RPBE//r2SCAN+rVV10 predicts that the etch step *OH + *OH → *O + H2O(g) (H2O forming from OH and a neighbouring OH; once the site has reacted with 2 HF) on bare amorphous HfO2 (1.19 nm² cell) (remark: not checked against measurements; a better way to the gas may need less; one patch of a glass that a learned potential made) has a desorption energy of the gaseous product of 0.53 eV. rev-vdW-DF2//r2SCAN+rVV10 predicts that the etch step *NbOF + *F → NbOF2(g) (the Nb is an adatom, and takes F from the terrace) on Nb(110) + 3.3 F nm⁻² (terrace) (1.23 nm² surface cell) (remark: not checked against measurements; its electronic state is in doubt; the open-shell product is less sure; the product is barely a minimum) has a desorption energy of the gaseous product of 3.88 eV. r2SCAN+rVV10 predicts that the reaction GeH4(g) + Cl* → GeH3* + HCl(g) (exchange with a surface group; the two bonds swap partners) at a surface Ge atom next to Ge on Cl-covered Si(001)-2×1 (2.36 nm² cell) (remark: not checked against measurements; includes a rearrangement after desorption) has a desorption energy of the gaseous product of -0.13 eV. RPBE//r2SCAN+rVV10 gives the etch step (*O)SiF3 + HBr(g) → *OH + SiBrF3(g) (HBr breaking the last Si-O back bond; once the site has reacted with 2 HF) on amorphous SiO2 with 4.1 OH per nm² (at the Si that starts bonded to F at 1.56, F at 1.57, F at 1.57 and O at 1.60 Å, whose 1.60 Å bond breaks, 1.45 nm² cell) (remark: not checked against measurements; a better way to the gas may need less; one patch of a glass that a learned potential made; one site of one small amorphous model; the surface is metastable, as it has a lower form) a desorption energy of the gaseous product of -0.06 eV. HSE06-D3(BJ)//r2SCAN+rVV10 predicts that the reaction NH2* + H* → NH3(g) (recombinative desorption) at two neighbouring top atoms (Ga-NH2 and Ga-H) on otherwise H-passivated GaN(0001) slab in which one Mg replaces the nearest like top-layer atom not bonded to the reactive site (H adatoms at 0.75 per surface atom, 1.05 nm² cell) (remark: not checked against measurements; the surface rearranged as it relaxed) has a desorption energy of the gaseous product of 1.48 eV. rev-vdW-DF2//r2SCAN+rVV10 gives the etch step *Ga + *OH + HF(g) → *Ga-F + H2O(g) (HF turning OH into H2O) on hydroxylated β-Ga2O3(010), with 5.8 terminal OH and 5.8 bridging OH per nm² (1.37 nm² surface cell) (remark: not checked against measurements; a better way to the gas may need less) a desorption energy of the gaseous product of 1.01 eV. HSE06-D3(BJ)//r2SCAN+rVV10 with a ωB97M-V cluster correction predicts that the reaction Si2H6(g) + Cl* → SiH3* + SiH3Cl(g) (exchange with a surface group; the two bonds swap partners) at a surface Si atom that is rebonded to a step on Cl-covered Si(001)-2×1 with rebonded SB steps (4.73 nm² surface cell) (remark: not checked against measurements; includes a rearrangement after desorption; other bonds change too; the product isn't quite the equation's) has a desorption energy of the gaseous product of -1.64 eV. rev-vdW-DF2//r2SCAN+rVV10 predicts that the reaction O-H* + Hf(NEtMe)4 → O-Hf(NEtMe)3* + HNEtMe (first ligand exchange) on hydroxylated wurtzite ZnO(10-10), with 3.0 terminal OH, 3.0 bridging OH and 3.0 H2O per nm² (1.34 nm² surface cell) (remark: not checked against measurements; includes a rearrangement after desorption) has a desorption energy of the gaseous product of -0.25 eV. rev-vdW-DF2//r2SCAN+rVV10 predicts that the etch step *Zn + *SH + HBr(g) → *Zn-Br + H2S(g) (HBr turning SH into H2S) on zinc-blende ZnS(110), with one H2S for each top Zn, a third of them split into SH and H (1.22 nm² surface cell) (remark: not checked against measurements; includes a rearrangement after desorption; the product is barely a minimum; the reference surface relaxed to a lower form) has a desorption energy of the gaseous product of -0.43 eV. r2SCAN+rVV10 gives the etch step *MoF5 + *F → MoF6(g) (the Mo is an adatom, and takes F from the terrace) on Mo(110) with 0.9 F per nm² on its terrace (1.12 nm² cell) (remark: not checked against measurements) a desorption energy of the gaseous product (from its lowest adsorbed form found) of 3.39 eV. rev-vdW-DF2//r2SCAN+rVV10 predicts that the etch step *Ni + *OH + HBr(g) → *Ni-Br + H2O(g) (HBr turning OH into H2O; once the site has reacted with 1 HBr) on clean NiO(100) (1.38 nm² surface cell) (remark: not checked against measurements; includes a rearrangement after desorption; no Hubbard U) has a desorption energy of the gaseous product of -0.36 eV. r2SCAN+rVV10 gives the etch step *NH2 + *NH → *N + NH3(g) (NH3 forming from NH2 and a neighbouring NH; once the site has reacted with 3 HF) on clean GaN(10-10) surface (0.99 nm² surface cell) (remark: not checked against measurements; a better way to the gas may need less) a desorption energy of the gaseous product of 2.00 eV. RPBE//r2SCAN+rVV10 predicts that the reaction O-H* + Ir(acac)3 → O-Ir(acac)2* + Hacac (first ligand exchange) on hydroxylated α-Al2O3(0001), with 15.3 bridging OH per nm² (1.37 nm² cell) (remark: not checked against measurements) has a desorption energy of the gaseous product of -0.37 eV. r2SCAN+rVV10 predicts that the reaction O-Hf(C5H5)(NMe2)2* + H2O → O-Hf(C5H5)(NMe2)(OH)* + HNMe2 (co-reactant's ligand exchange; following O-H* + HfCp(NMe2)3 → O-Hf(C5H5)(NMe2)2* + HNMe2; the grafted Hf is bonded to one O and one OH of the surface) on hydroxylated hexagonal La2O3(0001) at a coverage of 10.0 OH per nm² (1.20 nm² surface cell) (remark: not checked against measurements; includes a rearrangement after desorption; other bonds change too) has a desorption energy of the gaseous product of -0.71 eV. rev-vdW-DF2//r2SCAN+rVV10 predicts that the etch step (*N)2SiF2 + HF(g) + MeOH(g) → (*N)SiF3 + *NH + CH3OH(g) (HF breaking the Si-N back bond, with MeOH as the proton's relay; once the site has reacted with 1 HF; the site also has a dative bond to *NH2) on (0001) face of beta-Si3N4 carrying 6.0 NH2 and 6.0 NH groups per square nanometer (1.50 nm² surface cell) (remark: not checked against measurements; a better way to the gas may need less) has a desorption energy of the gaseous product of 0.48 eV. r2SCAN+rVV10 gives the etch step *AlBr + *Br → AlBr2(g) (the Al is an adatom, and takes Br from the terrace) on Al(111) + 3.6 Br nm⁻² (terrace) (1.10 nm² surface cell) (remark: not checked against measurements; the open-shell product is less sure) a desorption energy of the gaseous product of 2.32 eV. RPBE//r2SCAN+rVV10 predicts that the etch step *ReCl3 + *Cl → ReCl4(g) (the Re is an adatom, and takes Cl from the terrace) on Re(0001) + 3.8 Cl nm⁻² (terrace) (1.05 nm² surface cell) (remark: not checked against measurements; the open-shell product is less sure; the path was followed in a higher electronic state) has a desorption energy of the gaseous product of 2.91 eV. RPBE//r2SCAN+rVV10 gives the etch step *Co + *Br → CoBr(g) (the Co is an adatom, and takes Br from the terrace) on Co(0001) + 1.2 Br nm⁻² (terrace) (0.84 nm² surface cell) (remark: not checked against measurements; the open-shell product is less sure; the product is barely a minimum) a desorption energy of the gaseous product of 2.66 eV. r2SCAN+rVV10 gives the reaction O-H* + AlMe3 → O-AlMe2* + CH4 (first ligand exchange) on hydroxylated anatase TiO2(001) surface with a terminal OH density of 4.7 nm⁻² (1.28 nm² surface cell) (remark: not checked against measurements; includes a rearrangement after desorption; other bonds change too) a desorption energy of the gaseous product of -0.15 eV. rev-vdW-DF2//r2SCAN+rVV10 predicts that the ligand transfer F* + SiCl4 → Cl* + SiFCl3, which hands Cl to a top Zr atom (originally bonded to 5 F and 3 O) on fluorinated monoclinic ZrO2(-111), with 18.0 F per nm² (1.33 nm² cell) (remark: not checked against measurements; includes a rearrangement after desorption; the starting site has a lower form; the surface is metastable, as it has a lower form) has a desorption energy of the gaseous product of -0.28 eV. rev-vdW-DF2//r2SCAN+rVV10 gives the reaction N-H* + GaMe3 → N-GaMe2* + CH4 (first ligand exchange) on AlN(10-10) with every surface Al capped by one NH2 and every surface N by one H (0.93 nm² supercell) (remark: not checked against measurements; includes a rearrangement after desorption) a desorption energy of the gaseous product of -0.14 eV. rev-vdW-DF2//r2SCAN+rVV10 gives the reaction H* + H* → H2(g) (recombinative desorption) at neighbouring atoms of two dimers in one row (Si-H and Si-H) on Si(001)-2×1 surface with a single subsurface Ga atom beneath the reactive site, otherwise clean (2.36 nm² surface cell) (remark: not checked against measurements; a bare dimer is flat rather than buckled in some state; includes a rearrangement after desorption; other bonds change too) a desorption energy of the gaseous product of -0.37 eV. RPBE//r2SCAN+rVV10 gives the etch step *AgCl + *Cl → AgCl2(g) (the Ag is an adatom, and takes Cl from the terrace) on Ag(111) + 3.5 Cl nm⁻² (terrace) (1.15 nm² surface cell) (remark: not checked against measurements; the open-shell product is less sure; the product is barely a minimum) a desorption energy of the gaseous product of 1.65 eV. r2SCAN+rVV10 predicts that the etch step *OH + *OH → *O + H2O(g) (H2O forming from OH and a neighbouring OH; once the site has reacted with 2 HBr) on bare tetragonal SrTiO3(001), SrO-ended (1.21 nm² cell) (remark: not checked against measurements; the product is barely a minimum) has a desorption energy of the gaseous product of 1.13 eV. rev-vdW-DF2//r2SCAN+rVV10 predicts that the etch step *W + *OH + HCl(g) → *W-Cl + H2O(g) (HCl turning OH into H2O; once the site has reacted with 1 HCl) on W(110), with half a layer of O in threefold hollows (2×1) (1.13 nm² surface cell) (remark: not checked against measurements; a better way to the gas may need less) has a desorption energy of the gaseous product of 0.59 eV.